Simulation summary

[PET-OMat-S (machine-learned potential)] Cd2BiSbO6 (R-3) (remark: without LO-TO splitting): highest zone-center phonon = 617 cm-1
[DFT-HSE06] LaLu₅Ru₄Ni₂ (I4/mmm) (remark: without LO-TO splitting): highest zone-center phonon = 175 cm-1
[DFT-r2SCAN] MgIn2 (I4/mmm), +4.5% uniaxial strain along [110] (remark: without LO-TO splitting): highest zone-center phonon = 184 cm-1
[Stillinger-Weber (force field)] HgZn₃SeTe₃ (Amm2) (remark: without LO-TO splitting): highest zone-center phonon = 298 cm-1
[PET-OMat-S (machine-learned potential)] Ru₂AgCu₅ (P3m1) (remark: without LO-TO splitting): highest zone-center phonon = 243 cm-1
[PET-OMat-S (machine-learned potential)] Ti₃Ru (Immm) (remark: without LO-TO splitting): highest zone-center phonon = 276 cm-1
[DFT-r2SCAN] V₈Ru₃Pd (P4/mmm) (remark: doubtful; without LO-TO splitting): highest zone-center phonon = 355 cm-1
[MACE-MPA-0 (machine-learned potential)] CaYIr₂Ga (Imm2) (remark: without LO-TO splitting): highest zone-center phonon = 205 cm-1
[DFT-PBEsol] HfZrO₄ (I4₁/a) (remark: without LO-TO splitting): highest zone-center phonon = 699 cm-1
[PET-OMat-S (machine-learned potential)] Cd2LuPt (Cmcm) (remark: without LO-TO splitting): highest zone-center phonon = 151 cm-1
[PET-OMAD-S (machine-learned potential)] Ti₅Ir (Cmmm) (remark: without LO-TO splitting): highest zone-center phonon = 270 cm-1
[DFT-r2SCAN] PbCd₄Se₅ (I4̄) (remark: without LO-TO splitting): highest zone-center phonon = 183 cm-1
[DFT-r2SCAN] CrFe₅Pt (R3m) (remark: doubtful; without LO-TO splitting): highest zone-center phonon = 286 cm-1
[DFT-PBEsol] MgZn₅S₄Te₂ (R3) (remark: without LO-TO splitting): highest zone-center phonon = 312 cm-1
[PET-OMat-S (machine-learned potential)] MnPd5Co6 (Cmmm) (remark: without LO-TO splitting): highest zone-center phonon = 242 cm-1
[rev-vdW-DF2] RbLiSe (P4/nmm), under uniaxial strain of +2.4% in the [100] direction (remark: without LO-TO splitting): highest zone-center phonon = 361 cm-1
[optPBE-vdW] CoCuP (F4̄3m) (remark: without LO-TO splitting): highest zone-center phonon = 332 cm-1
[DFT-PBEsol] MgCd₂SSe₂ (Cm) (remark: without LO-TO splitting): highest zone-center phonon = 331 cm-1
[PET-OMat-S (machine-learned potential)] RbIrS₂ (P6₃/mmc) (remark: without LO-TO splitting): highest zone-center phonon = 329 cm-1
[rVV10] C28Cl14O6 (P21/c) (remark: without LO-TO splitting): highest zone-center phonon = 1740 cm-1
[DFT-PBEsol] Zr₂Ti₂Au (Cmmm) (remark: without LO-TO splitting): highest zone-center phonon = 247 cm-1
[DFT-PBEsol] Ca₃ZnO₄ (Amm2) (remark: without LO-TO splitting): highest zone-center phonon = 526 cm-1
[SevenNet-l3i5 (machine-learned potential)] IrCo₄Ni₃ (C2/m) (remark: without LO-TO splitting): highest zone-center phonon = 329 cm-1
[DFT (LDA)] Cs₂HfF₄Cl₂ (C2/m) (remark: doubtful: it relaxed to a cell whose proportions differ from the given one's by over 8%; without LO-TO splitting): highest zone-center phonon = 574 cm-1
[PET-OMAD-S (machine-learned potential)] Sn2Ge3Te5 (Immm) (remark: without LO-TO splitting): highest zone-center phonon = 138 cm-1
[DFT-HSE06] PbCuO₂ (Cmmm) (remark: without LO-TO splitting): highest zone-center phonon = 503 cm-1
[Stillinger-Weber (force field)] Zn₆SSe₂Te₃ (Pm) (remark: without LO-TO splitting): highest zone-center phonon = 416 cm-1
[MACE-MPA-0 (machine-learned potential)] La₂TbAg (Imm2) (remark: not the ground state; without LO-TO splitting): highest zone-center phonon = 97 cm-1
[PET-OMat-S (machine-learned potential)] Sc₆CrIr₅ (Immm) (remark: without LO-TO splitting): highest zone-center phonon = 313 cm-1
[SevenNet-l3i5 (machine-learned potential)] PbAl₂SnO₆ (P4/mmm) (remark: without LO-TO splitting): highest zone-center phonon = 814 cm-1
[DFT-PBEsol] HgCdS₂ (R3m) (remark: without LO-TO splitting): highest zone-center phonon = 291 cm-1
[PET-OMat-S (machine-learned potential)] In₂CuSb (Amm2) (remark: without LO-TO splitting): highest zone-center phonon = 188 cm-1